We ran HSE06 hybrid DFT on Ca1 O8 Sr1 Y4 [F-43m] and found that its bulk modulus B is 118 GPa. We ran DFT (PBEsol) on In4SbSe3 [I4/mmm] and found that its bulk modulus B is 59 GPa. When SnGeSi2O8 [Pm] is calculated with SevenNet-l3i5 (machine-learned potential), the bulk modulus B is 234 GPa. When Pd4 Pt1 Rh1 [C2/m] is calculated with DFT (PBEsol), the bulk modulus B is 229 GPa. When N2 S1 Sb1 Ti4 [P-6m2] is calculated with DFT (PBEsol), the bulk modulus B is 175 GPa. We ran SevenNet-0 (machine-learned potential) on F6 K1 Mn1 V1 [P312] and found that its bulk modulus B is 29 GPa. We ran MACE-MPA-0 (machine-learned potential) on Co2 La4 Zn3 [P2/m] and found that its bulk modulus B is 46 GPa. When Ba1 Br1 Cl1 H1 [Pm] is calculated with optPBE-vdW, the bulk modulus B is 28 GPa. When Fr1 Li2 P1 [Pmmn] is calculated with PET-MAD-S 1.6 (machine-learned potential), the bulk modulus B is 23 GPa. We ran r2SCAN meta-GGA on Se1 Te1 V6 [Pm-3] and found that its bulk modulus B is 189 GPa. We ran PET-MAD-S 1.6 (machine-learned potential) on Sn1 Ti1 Zr1 [P-62m] and found that its bulk modulus B is 104 GPa. We ran SG4 on Al1 Ga1 Mg1 O4 [Imma] and found that its bulk modulus B is 184 GPa. We ran PET-OMat-S (machine-learned potential) on In3 Rh7 [C2/m] and found that its bulk modulus B is 173 GPa. We ran r2SCAN meta-GGA on Cs2 Pd1 Te2 [Pbam] and found that its bulk modulus B is 22 GPa. We ran GAM on Zr4Rh4SbAs3 [P-43m] and found that its bulk modulus B is 127 GPa. We ran rVV10 on I2 Mg2 Se1 [P-3m1] and found that its bulk modulus B is 27 GPa.